First-principles data

Q: What does DFT (r2SCAN) give for an O–Al defect pair (O_i–Al_Si) in Si (charge +1, C2v symmetry, atom: the defect's O, with 1 Al and 2 Si as neighbours)?
A: The highest single-atom vibrational wavenumber with all other atoms frozen is 558 1/cm, the ν̃_E (intermediate-stiffness axis, all other atoms fixed) is 474 1/cm and the lowest vibrational wavenumber from the single-atom partial Hessian (all other atoms frozen) is 249 1/cm.